With r²SCAN+D3(BJ), we obtain for Zr2PSeS [P2/m] a density of states within about 0.4 eV of the Fermi level of 0.309 states/eV per atom, a highest zone-centre vibration of the computed cell of 387.3 cm⁻¹ and an energy of mixing from Zr2PS2 and Zr2PSe2 in the R-3m structure of 0.220 meV/atom. Calculations on TiZn<sub>2</sub>Ge [C2/m] with GGA-PBEsol yield a density of states within about 0.4 eV of the Fermi level of 0.370 states/eV per atom and a highest zone-centre vibration of the computed cell of 291.0 cm⁻¹. Calculations on MgSc2In [C2/m] with r²SCAN yield a density of states within about 0.4 eV of the Fermi level of 0.783 states/eV per atom. Calculations on ZrTi2Nb6 [Fmmm] with WC yield a density of states within about 0.4 eV of the Fermi level of 1.538 states/eV per atom. Calculations on Ti<sub>2</sub>VC<sub>2</sub>Si [P3m1] with vdW-DF2 yield a density of states within about 0.4 eV of the Fermi level of 0.437 states/eV per atom. With GGA-PBEsol, we obtain for CoSi2 [Cmce] a density of states within about 0.4 eV of the Fermi level of 0.307 states/eV per atom. With SCAN, we obtain for Mg6ZnCd3 [Cm] a density of states within about 0.4 eV of the Fermi level of 0.309 states/eV per atom. Calculations on La<sub>2</sub>Pt<sub>2</sub>Mg [C2/m] with r²SCAN yield a density of states within about 0.4 eV of the Fermi level of 0.703 states/eV per atom. With HSE, we obtain for Cu<sub>2</sub>Ti<sub>4</sub>SbP<sub>5</sub> [Fmm2] a density of states within about 0.4 eV of the Fermi level of 0.339 states/eV per atom. Calculations on Ti2IrRh3Sn2 [C222] with HSE yield a density of states within about 0.4 eV of the Fermi level of 0.199 states/eV per atom, a highest zone-centre vibration of the computed cell of 309.9 cm⁻¹ and an energy of mixing from TiRh2Sn and TiIr2Sn in the I4/mmm structure of -6.937 meV/atom. Calculations on VFeO<sub>3</sub> [R3c] with r²SCAN+rVV10 yield a density of states within about 0.4 eV of the Fermi level of 0.700 states/eV per atom, a spin polarisation near the Fermi level of 16.26 %, a largest spin moment on one atom of 3.789 μB and an energy of mixing from Fe2O3 and V2O3 in the R-3c structure of 4.450 meV/atom. With GGA-PBEsol, we obtain for InGa<sub>2</sub>P<sub>2</sub>Sb [Cm] a density of states within about 0.4 eV of the Fermi level of 0.076 states/eV per atom. With rMS-RPBEl, we obtain for Ag<sub>2</sub>CdSe<sub>4</sub> [I4<sub>1</sub>/a] (at 4 GPa) (remark: doubtful: the cell's symmetry or starting geometry may have kept it from a lower structure) a density of states within about 0.4 eV of the Fermi level of 0.308 states/eV per atom. With OFR2, we obtain for Ni<sub>4</sub>Mg<sub>3</sub>In<sub>5</sub> [P-43m] a density of states within about 0.4 eV of the Fermi level of 0.524 states/eV per atom. Calculations on HfTaNb<sub>4</sub>N<sub>6</sub> [P-6m2] with r²SCAN+SOC yield a density of states within about 0.4 eV of the Fermi level of 0.230 states/eV per atom. With HSE, we obtain for Sc<sub>2</sub>ZrIn [P4/mmm] a density of states within about 0.4 eV of the Fermi level of 0.684 states/eV per atom. With HSE, we obtain for ZrNbTiN3 [P6322] a density of states within about 0.4 eV of the Fermi level of 0.415 states/eV per atom. With HISS, we obtain for TiAl<sub>3</sub> [I4/mmm] (on the lattice of CrAl3) a density of states within about 0.4 eV of the Fermi level of 0.430 states/eV per atom and a highest zone-centre vibration of the computed cell of 377.7 cm⁻¹. With r²SCAN, we obtain for La2YO3 [C2/m] a density of states within about 0.4 eV of the Fermi level of 0.407 states/eV per atom. With v2-sregTM, we obtain for PdTe<sub>2</sub>Se<sub>3</sub> [Pm] a density of states within about 0.4 eV of the Fermi level of 0.366 states/eV per atom. Calculations on CrNiAuPd [Pmmm] with GGA-PBEsol yield a density of states within about 0.4 eV of the Fermi level of 1.004 states/eV per atom, a spin polarisation near the Fermi level of 75.67 %, a highest zone-centre vibration of the computed cell of 264.9 cm⁻¹, a largest spin moment on one atom of 3.015 μB and an energy of mixing from CrAu2Pd and CrNi2Pd in the P4/mmm structure of 36.54 meV/atom. Calculations on La<sub>2</sub>Ag<sub>3</sub>AuSi<sub>4</sub> [C222] with r²SCAN yield a density of states within about 0.4 eV of the Fermi level of 0.244 states/eV per atom, a highest zone-centre vibration of the computed cell of 425.2 cm⁻¹ and an energy of mixing from LaAg2Si2 and LaAu2Si2 in the I4/mmm structure of -6.379 meV/atom. Calculations on Sc<sub>3</sub>AlAsS<sub>3</sub> [Immm] with HSE yield a density of states within about 0.4 eV of the Fermi level of 0.355 states/eV per atom, a highest zone-centre vibration of the computed cell of 332.6 cm⁻¹ and an energy of mixing from Sc4AsS3 and Al4AsS3 in the I4/mmm structure of 38.59 meV/atom. Calculations on Mn<sub>3</sub>FeAu<sub>2</sub>C<sub>2</sub> [Pm] with rev-vdW-DF2 yield a density of states within about 0.4 eV of the Fermi level of 0.632 states/eV per atom, a spin polarisation near the Fermi level of -35.07 % and a largest spin moment on one atom of 2.606 μB.